DFT results

CH2N/W(110) by rev-vdW-DF2 -> shortest bond from adsorbate C to surface W 2.25 Å, shortest bond from adsorbate N to surface W 2.06 Å, C-H bond length within the adsorbate 1.10 Å, C-N bond length within the adsorbate 1.40 Å